First-principles data

ScSb₃Se₆ [P2₁/c] by r²SCAN+rVV10 -> calculated minimum direct energy gap 1.30 eV
Ga₂Ru₄KAs₂ [I4/mmm] by r²SCAN+rVV10 -> E_form -0.26 eV/atom
PtK₃O₄ [I4/mmm] by r²SCAN -> E_form -1.24 eV/atom
GdCuCd7Zn7Te8Se8 [Cm] by r²SCAN+rVV10 -> G-modulus 17 GPa, Young's modulus 46 GPa
Ba5Ru2O9I2 [R3m] by HSE -> calculated band gap 2.80 eV
TiTa3Hg [P4/nmm], (001) surface by r²SCAN -> vacuum work function 4.48 eV
titanium tetrafluoride (TiF₄) [P1], (010) slab by r²SCAN+U+rVV10 -> surface energy per unit area 0.26 J m⁻²
zinc blende GeSi [F4̄3m] by HSE -> calculated minimum direct energy gap 2.55 eV
Pb₂Zr₃C₂ (0001) surface [R3̄m] by r²SCAN (remark: on (0001), next to Pb) -> DFT-r2SCAN reaction barrier for H₂O dissociation starting from the free molecule and clean surface 1.39 eV, dissociation barrier of adsorbed H₂O (r2SCAN) 1.49 eV, H₂O dissociation TS energy (r2SCAN) 1.39 eV, r2SCAN final-state (FS) energy of H₂O split into neighbouring adsorbates 0.99 eV
Al₄Mg₁₉Ba₆ [I4/mmm] by r²SCAN -> crystal density 2.81 g/cm^3, energy above the lowest-energy combination of other phases 14 meV per atom, atomization energy per atom 2.15 eV/atom, total density of states (TDOS) at EF 0.46 per eV per atom
Hg2Ni2O7 [Fd-3m] by r²SCAN -> net magnetization 0.18 Bohr magnetons per atom
Ti15Sn4WO40 [P1], (10-1) surface by r²SCAN (remark: may be polar) -> surface energy per unit area 1.13 J m⁻²